Within r2SCAN+rVV10, the reaction HfCl4 → HfCl3* + Cl* at a full inhibitor layer of pyridine (bound by pyridine → C5H4N* + ½ H2; 4.6 per nm²), less one molecule per cell, on clean Mo(110) (1.54 nm² surface unit cell) (remark: an unconfirmed saddle; the inhibitors move aside, over an unknown barrier) is found to have a net Bader charge of the reacting Mo atom at the TS of 0.37 e, a net Bader charge of the reacting Hf atom at the TS of 2.26 e and a net Bader charge of the reacting Cl atom at the TS of -0.65 e.